DFT results

r²SCAN run on monoclinic Cu2CdGeSe2Te2 [C2], substitutional iron impurity at the germanium site, on 1 of 4 sublattice sites finished: a-axis lattice constant = 12.95 Å, b = 5.952 Å, cell length c = 5.955 Å, ⟨d_NN⟩ (dopant site, 4-fold coordination) = 2.486 Å, relative change in mean atomic volume = -0.569 %
HISS run on InAl4As4Sb [R3m], (11-20) surface, 8.3 Å film (remark: doubtful: it includes the strain energy of another functional's geometry) finished: surface energy γ = 0.72 J/m^2